First-principles data

Al1 Cl2 Ga1 O2 in No. 25
functional: HSE06+D3
D_calc: 3.520 g/cm3
mean NN distance: 2.035 Å
unit-cell edge length a: 3.191 Å
b: 3.667 Å
length of lattice vector c: 8.048 Å
average distance from the Ga site to its 6 nearest neighbors: 2.101 Å

Au6AgPd in Cmmm
functional: PET-MAD-S 1.6 (machine-learned potential)
cell volume per atom: 17.4 Å³/atom

As1 Ba1 O6 Sc1 Sr1 in No. 216
functional: r2SCAN
static ε_r: 24.0

Hf1 Pd1 Pt1 Zn1 in No. 119
functional: optB88-vdW
heat of formation: -0.86 eV atom⁻¹

Ga1 Na1 O4 Pb1 in No. 82
functional: MS0
cell volume per atom: 16.6 Å³/atom

Si1 Sn1 Zn5 in No. 123
functional: SevenNet-0 (machine-learned potential)
remark: without LO-TO splitting
highest phonon wavenumber at q = 0 (without LO–TO splitting): 214 cm⁻¹

SrAl2GaSi in I4mm
functional: rev-vdW-DF2
density of electronic states g(E) within roughly 0.2 eV on either side of the Fermi level: 0.436 states/eV per atom

Ba2 O6 Sn1 Zr1 in No. 87
functional: PET-OMAD-S (machine-learned potential)
K_0: 152 GPa

Hf1 Mo2 Si2 Zr1 in No. 107
functional: MS0
density of electronic states g(E) within roughly 0.2 eV on either side of the Fermi level: 0.483 states/eV per atom

BaIn2P2 in R-3m
functional: r2SCAN
lowest zone-center optical phonon frequency (negative if imaginary): 59.34 cm⁻¹

Ba2Cu3S5 in Cmmm
functional: WC
cell volume per atom: 23.5 Å³/atom

Li2 O1 in No. 225, +2.25% shear deformation between [001] and [110]
functional: r2SCAN
mean NN distance: 1.960 Å
minimum first-shell coordination distance d_min of O: 1.960 Å
longest center-to-vertex distance in the O coordination polyhedron: 2.001 Å

Au1 Pt2 Sn1 in No. 123
functional: PBEsol
heat of formation: -0.23 eV atom⁻¹

RbOsF6 in R-3
functional: MS0
magnetization M: 0.38 Bohr magnetons per atom

NaRuF6 in R-3, +1% biaxial strain in the (0001) plane
functional: r2SCAN
magnetization M: 0.38 Bohr magnetons per atom

Ca1 Cl3 Sb1 Sr2 in No. 123
functional: PET-OMAD-S (machine-learned potential)
cell volume per atom: 32.6 Å³/atom